| formula | space group | system | functional | remark | surface formation energy [J m⁻²] |
|---|---|---|---|---|---|
| GaO (gallium monoxide) | #44 | (110)-oriented surface, 5.8 Å film | r2SCAN+rVV10 | doubtful: it includes the strain energy of another functional's geometry | 2.21 |
| cesium molybdenum oxide (CsMoO3) | #11 | (110)-oriented surface, 8.0 Å film | HSE06 | doubtful: it includes the strain energy of another functional's geometry | 0.29 |
| cobalt titanium germanide (CoTi2Ge2) | #127 | (100)-oriented surface, 6.1 Å film | r²SCAN | - | 1.75 |
| ordered Mg0.5Cd0.5O | #59 | (010)-oriented surface, 9.0 Å film | OFR2 | doubtful: it includes the strain energy of another functional's geometry | 0.79 |
| potassium sodium iodide (K2NaI3) | #71 | (100)-oriented surface, 9.5 Å film | PET-OMat-S (machine-learned potential) | - | 0.16 |
| YScSe2 | P-3m1 | (10-10) surface, 9.9 Å film | MS-PBEl | - | 0.68 |
| SrSiV2O8 | #147 | (10-10)-oriented surface, 9.2 Å film | r²SCAN | - | 0.81 |
| Ca2Ti2SnO8 | C2/m | (110) surface, 15.8 Å film | vdW-DF2 | doubtful: it includes the strain energy of another functional's geometry | 0.88 |
| Mg5Au3 | I4/mcm | (101) surface, 11.9 Å film | HSE06 | doubtful: it includes the strain energy of another functional's geometry | 0.95 |
| intermetallic SrCa2Zn3 | #123 | (101)-oriented surface, 10.5 Å film | optB88-vdW | doubtful: it includes the strain energy of another functional's geometry | 0.83 |
| CdZrF6 (cadmium hexafluorozirconate) | #225 | (001)-oriented surface, 8.4 Å film | PBEsol | - | 0.25 |
| KPF6 (potassium hexafluorophosphate) | #148 | (11-20)-oriented surface, 14.6 Å film | GAM | doubtful: it includes the strain energy of another functional's geometry | 0.08 |
| CoPdNi2 | P4/mmm | (110) surface, 9.1 Å film | LDA | doubtful: it includes the strain energy of another functional's geometry | 2.55 |
| Pb2O3 (lead sesquioxide) | #14 | (001)-oriented surface, 10.8 Å film | HSE06 | - | 0.62 |
| manganese platinum silicide (MnPt7Si2) | #139 | (100)-oriented surface, 7.9 Å film | HSE06 | not the ground state; doubtful: it includes the strain energy of another functional's geometry | 1.91 |
| AlTi4C2S | #187 | (11-20)-oriented surface, 6.2 Å film | PET-MAD-S 1.6 (machine-learned potential) | - | 2.46 |
| hafnium niobium titanium carbide (Hf2Nb3TiC6) | #12 | (100)-oriented surface, 9.5 Å film | rev-vdW-DF2 | doubtful: it includes the strain energy of another functional's geometry | 3.77 |
| SnHg3S4 | I-42m | (100) surface, 6.0 Å film | PET-OMat-S (machine-learned potential) | - | 0.11 |
| intermetallic ScNiAl4 | #11 | (110)-oriented surface, 11.4 Å film | LDA | doubtful: it includes the strain energy of another functional's geometry | 1.80 |
| calcium copper gallium germanide (CaCu2GaGe) | #44 | (010)-oriented surface, 12.2 Å film | r²SCAN | - | 1.19 |
| titanium platinum germanide (TiPtGe2) | #26 | (010)-oriented surface, 12.9 Å film | PET-OMAD-S (machine-learned potential) | - | 1.48 |
| L10 VIr | P4/mmm | (101) surface, 17.4 Å film | r²SCAN | - | 2.23 |
| intermetallic Ca3Pd4Bi2 | #12 | (110)-oriented surface, 8.4 Å film | PET-OMat-S (machine-learned potential) | - | 0.73 |
| scandium niobium cobalt antimonide (ScNbCo2Sb2) | #31 | (100)-oriented surface, 10.5 Å film | HSE06 | - | 1.89 |
| Al3GaN2P2 | #156 | (11-20)-oriented surface, 7.0 Å film | GAM | doubtful: it includes the strain energy of another functional's geometry | 0.41 |
| intermetallic RhCo | #141 | (110)-oriented surface, 9.0 Å film | LDA | doubtful: it includes the strain energy of another functional's geometry | 2.85 |
| YSO | #64 | (110)-oriented surface, 7.7 Å film | PBEsol | - | 1.18 |
| cadmium mercury selenide (CdHg2Se3) | #9 | (010)-oriented surface, 6.5 Å film | r²SCAN | - | 0.30 |
| ordered FrBr0.8I0.2 | #71 | (100)-oriented surface, 5.2 Å film | PET-MAD-S 1.6+D3(BJ) (machine-learned potential) | - | 0.19 |
| ordered Sr3In0.5Al0.5 | #139 | (100)-oriented surface, 14.3 Å film | r²SCAN | - | 0.45 |
| intermetallic IrNi3CuAl5 | #99 | (110)-oriented surface, 6.2 Å film | LDA | doubtful: it includes the strain energy of another functional's geometry | 2.07 |
| intermetallic V4Pd | #69 | (100)-oriented surface, 7.7 Å film | PBEsol | - | 2.62 |